DFT results

SOGGA run on YScIn₂N₄ in P2₁/m (remark: doubtful) finished: hole effective mass (harmonic mean over directions) = 0.503 mₑ
r²SCAN run on Sr4Si3GeF4 in Pm finished: hole effective mass (harmonic mean over directions) = 1.048 mₑ, SrGeF–SrSiF mixing energy (R3̄m endmembers as reference) = 2.142 meV/atom
PBEsol run on Cu3AgZn2Si2S8 in P1 finished: hole effective mass (harmonic mean over directions) = 0.643 mₑ, Cu₂ZnSiS₄–Ag₂ZnSiS₄ mixing energy (Pmn21 endmembers as reference) = 7.659 meV/atom
LDA run on NbSe2IBr in P-1, sheet, 4 layers (remark: doubtful) finished: hole effective mass (harmonic mean over directions) = 1.986 mₑ